Compound	Space group	System	Method	Remark	Maximum zone-center phonon frequency (no LO-TO splitting) [1/cm]
Zn<sub>3</sub>Pb<sub>2</sub>SiP<sub>6</sub>	C2	-	PBEsol	without LO-TO splitting	469
NaAsS<sub>2</sub>	Pm	-	PET-OMat-S (machine-learned potential)	without LO-TO splitting	408
MgVCl<sub>6</sub>	R-3	on the lattice of MgCrCl6	MACE-MPA-0 (machine-learned potential)	without LO-TO splitting	324
NiPtAl<sub>2</sub>	P4/mmm	+0.8% uniaxial strain along [001]	SevenNet-l3i5 (machine-learned potential)	doubtful: it relaxed to a cell whose proportions differ from the given one's by over 8%; without LO-TO splitting	338
B2 AuMg	-	+1.5% biaxial strain in the (001) plane	EAM (force field)	without LO-TO splitting	263
Si<sub>5</sub>C	P3m1	-0.8% biaxial strain in the (0001) plane	r2SCAN	without LO-TO splitting	736
LuScGe<sub>2</sub>O<sub>7</sub>	C2	-	r2SCAN	without LO-TO splitting	949
Sc<sub>3</sub>AgGa<sub>2</sub>	P4/mmm	-	HSE06	without LO-TO splitting	224